With r²SCAN+rVV10, we obtain for a free-standing (001) slab of tetragonal (P42/nmc) HfO2 with 6 cation layers (indexed with a = 3.6 Å, b = 3.6 Å, c = 5.2 Å, (1×2) surface cell, unpassivated) (remark: the same calculation in HSE06 missed its lab check; it may have no barrier to the lower form; only metastable; the k-mesh can miss a band edge) an ionization energy from the bulk VBM averaged over both surfaces of 8.32 eV.